Computed values

compound, case, theory, result
Ti(CH₃CH(CH₃)O)4 + CH₃OH → Ti(CH₃CH(CH₃)O)3(CH₃O) + CH₃CH(CH₃)OH (gas phase), -, ωB97X-D3(BJ), Ti-O distance (reacting bond in the first reactant) 1.80 Å; Ti-O Mayer bond order (reacting bond in the first reactant) 0.97; Hirshfeld charge on the Ti in the first reactant 0.60 e; H-O distance (reacting bond in the second reactant) 0.96 Å; H-O Mayer bond order (reacting bond in the second reactant) 0.98
intermediate 3 for the H₃PO₄-mediated scission of the Ti–O bond in Ti(OH)₃–OTi(OH)₃ (model cluster for TiO₂) in water, "1 further explicit water, etchant at 1 mol/L, a path on which the metal first binds the new group; at this point: with the bond whole and a new group other than water on the metal", B3LYP-D4/C-PCM, Ti-O distance (bond to the leaving group) 2.151 Å
first intermediate in the aqueous cleavage of the Ti-O bond of Ti(OSiH3)2(OH)-OSiH3 (a cluster model of a silicate of Ti) by HF with H3O⁺, "3 further explicit waters, etchant at 1 mol/L, its parts already together, a path on which the metal first binds the new group; at this point: with the bond whole and a new group other than water on the metal", B3LYP-D4/C-PCM, Ti-O distance (bond to the leaving group) 1.971 Å; Ti-F distance (new bond) 1.852 Å; angle between the new bond and the bond to the leaving group 162 degrees
second transition state in the aqueous cleavage of the Ti-O bond of TiF3-OSi(OH)3 (a cluster model of a silicate of Ti) by HF2⁻, "3 further explicit waters, etchant at 1 mol/L, a path on which the metal first binds the new group; at this point: Ti-F forms", B3LYP-D4/C-PCM, Ti-O distance (bond to the leaving group) 1.816 Å; magnitude of the imaginary frequency 82 cm-1; Ti-F distance (forming bond) 2.992 Å; angle between the forming bond and the bond to the leaving group 73 degrees
TS3 structure on the aqueous-phase pathway for Ti–O scission of Ti(OH)₃-OTi(OH)₃ (a molecular model of TiO₂) by the HF₂⁻ anion, "1 further explicit water, etchant at 1 mol/L, a path on which the metal first binds the new group; at this point: Ti-O breaks", B3LYP-D4/C-PCM, Ti-O distance (bond to the leaving group) 3.039 Å; magnitude of the imaginary frequency 40 cm-1